Ag8Cu (space group No. 164) by EAM (force field) => K0 108 GPa
Y5LiIn4 (space group No. 123), at 4 GPa by DFT-r2SCAN => D(E) averaged from about 0.2 eV below to about 0.2 eV above EF 0.585 states/eV per atom
MgCd6Te7 (space group R3m) by PET-MAD-S 1.6+D3(BJ) (machine-learned potential) => lowest q = 0 optical phonon frequency ν_opt (minus sign if imaginary) 14.59 cm^-1
Ta2MnSe4 (space group No. 12), spins 120° spiral by DFT-PBEsol => mean distance to the closest neighbouring atom 2.579 angstrom
TaNb2Co8Al (space group No. 160) by MACE-MPA-0 (machine-learned potential) (remark: without LO-TO splitting) => highest optical phonon frequency at Γ 335 cm^-1
TiWCo5NiAl4 (space group Pmmm) by DFT-PBEsol => heat of formation -0.44 eV/atom
FeCo9Ni2 (space group No. 156) by DFT (LDA) (remark: doubtful: it includes the strain energy of another functional's geometry) => heat of formation 0.02 eV/atom
LiMoPO (space group No. 51), -2.4% biaxial strain in the (100) plane by PBEsol+DMFT => largest lasting magnetic moment of any d shell in the paramagnetic regime 0.596 Bohr magnetons, largest instantaneous d-shell magnetic moment 1.830 Bohr magnetons, effective mass enhancement 1.547